Calculated properties

Formula, Space group, System, Functional, Remark, Result
MoTiC, "Cm, no. 8", -, HSE06, -, density of states N(E) averaged over approximately EF ± 0.2 eV 0.306 states/eV per atom
RbCdP, P-6m2, -, PBEsol, -, theoretical smallest valence-to-conduction band gap at the same k-point 0.252 eV
B3Sb2P, "Cmc2_1, no. 36", -, r²SCAN+D3(BJ), doubtful, average high-frequency dielectric constant 10.45; directionally averaged long-wavelength refractive index 3.233
Bi2HfBa, "R-3m, no. 166", +1% biaxial strain parallel to (0001), PBEsol, without LO-TO splitting, ω_max(Γ) 121 cm⁻¹
Mo2RhCu, Pmmm, -, r2SCAN, -, λep 0.639; mean free path of electrons at 300 K 6.369 nm
NiPtAl2, P4/mmm, -, optPBE-vdW, -, formation energy -0.8 eV per atom
Hf3ZrC2N2, Pmm2, -, r2SCAN, -, λep 0.369; mean free path of electrons at 300 K 11.48 nm
MgCs2SiTe4, "I-42m, no. 121", -, PBEsol, -, static k value 9